Simulation summary

compound  space group  system  theory  remark  result
Al2GaP3  Cc  +1.5% biaxial strain in the (001) plane  GFN1-xTB (tight binding)  -  volume 22.2 Å3/atom
HfGe2SiO8  No. 65  +3.6% axial strain along [010] at fixed cross-section  PBEsol  doubtful  ΔE vs. the undeformed cell 17.33 meV/atom
ordered Ba0.5Sr0.5ZrO3  No. 123  at p = 4.5 GPa  HSE06  -  calculated bandgap energy 4.81 eV
Hf2Ta3WC6  No. 8  -  MACE-MPA-0 (machine-learned potential)  -  E_form -0.68 eV per atom